Task: estimate the r2SCAN meta-GGA result for Sc₂GaAlN₄ (scandium gallium aluminum nitride) (I4̄) (+0.8% isotropic strain within the (001) plane).
Answer: a-axis length 4.736 Å, length of lattice vector c 9.043 Å, D_calc 3.972 g/cc, nearest-neighbor distance averaged over all atoms 1.966 Å, shortest bond length from Ga to its first coordination sphere 1.980 Å and maximum first-shell Ga–neighbour separation r_max 1.980 Å

Q: What does rev-vdW-DF2 give for LaZnAl (Ima2)?
A: The DOS within ~0.2 eV of EF is 0.484 states/eV per atom.